DFT results

adsorbed W monomer on O-modified Rh(111) (¼ ML O)
functional: PBEsol
remark: a lower site may have been missed; the added element's arrangement is assumed
nearest-neighbor Rh distance at the saddle point of the minimum-barrier hop: 2.25 angstrom
Δz from the clean surface's topmost atom, at the saddle point of the hop with the lowest activation energy: 0.36 angstrom
Bader charge at the saddle point of the lowest-barrier hop: 0.88 e
abs(m$_{s}$) of the adatom from Hirshfeld partitioning, saddle point of the lowest-barrier hop: 0.00 μB